DFT results

InGaZnO4 (P2/m), vanadium (V, which isn't a vacancy) on Ga's site, Ga and Zn ordered in rows, charge +1, spin 1/2, about Cs symmetry, nucleus: Zn with 4 O at 1.96 to 2.02 Å, 3.25 Å from the atom with the most spin, mean of 2 alike by DD-PBE0 on HSE06 geometries → quadrupole coupling eQVzz/h of ⁶⁷Zn -7.57 MHz, net spin on the atom (in its Voronoi cell) 0.002 electrons
wurtzite ZnO (P63mc), N on O's site next to N on O's site, charge +1, spin 1/2, about C1 symmetry, nucleus: Zn with 3 O at 1.92 to 1.93 Å and 1 N at 2.16 Å, 2.16 Å from the atom with the most spin by PBEsol on HSE06 geometries (remark: this charge is never the stable one) → quadrupole coupling eQVzz/h of ⁶⁷Zn 43.4 MHz, net spin on the atom (in its Voronoi cell) 0.020 electrons
diamond cubic Si (Fd-3m), Zn on Si's site next to a vacancy of Si, charge -2, spin 1, about C3v symmetry, nucleus: Zn with 3 Si at 2.38 Å, part of the defect, 3.58 Å from the atom with the most spin by r²SCAN on HSE06 geometries → quadrupole coupling eQVzz/h of ⁶⁷Zn 52.8 MHz, net spin on the atom (in its Voronoi cell) 0.013 electrons